Computed values

Crystal & Functional & Remark & 0 K dissociation energy [eV] \\
\hline
the gas-phase dissociation Co(allyl)(CO)2⁻ → Co(allyl)(CO)⁻ + CO & ωB97M-V//ωB97X-D3(BJ) & not checked against measurements; the double hybrid and the other functionals disagree & 1.15 \\
gas-phase dissociation VEtCl3⁺ → VEtCl2⁺ + Cl & ωB97M-V//ωB97X-D3(BJ) & not checked against measurements & 2.80 \\